Task: estimate the RPBE+D3 result for tetragonal gallium antimonide(100) surface in I-4m2 (11.1 Å thin film).
Answer: density of states within about 0.2 eV of the Fermi level 0.342 states/eV per atom

Q: What does DFT-LDA give for cubic MgCuSn(110) surface in F-43m (6.6 Å thin film) (remark: doubtful)?
A: The density of states within about 0.2 eV of the Fermi level is 0.394 states/eV per atom.

Q: What does PW91 give for orthorhombic NbMo2(100) surface in Fmmm (8.0 Å thin film)?
A: The density of states within about 0.2 eV of the Fermi level is 1.057 states/eV per atom.

Q: What does DFT-LDA give for the (110) surface of Mo6C5 in C2/m (13.2 Å film)?
A: The density of states within about 0.2 eV of the Fermi level is 0.441 states/eV per atom.

Q: What does DFT-LDA give for rhombohedral vanadium(III) chloride in R-3?
A: The density of states within about 0.2 eV of the Fermi level is 0.965 states/eV per atom, the spin polarisation near the Fermi level is 100 % and the largest spin moment on one atom is 1.808 μB.

Task: estimate the r2SCAN meta-GGA result for the (110) surface of Y2PtZn in P4/mmm (12.6 Å film).
Answer: density of states within about 0.2 eV of the Fermi level 0.622 states/eV per atom

Task: estimate the DFT (PBE) result for a (110) slab of TiTaSi4 (≈8-Å-thick layer with the outermost Si substituted by Al, indices in the ordered crystal's lattice basis).
Answer: density of states within about 0.2 eV of the Fermi level 0.500 states/eV per atom

Q: What does RPBE give for the (010) surface of TiWSi4 in Amm2 (6.7 Å film)?
A: The density of states within about 0.2 eV of the Fermi level is 0.580 states/eV per atom.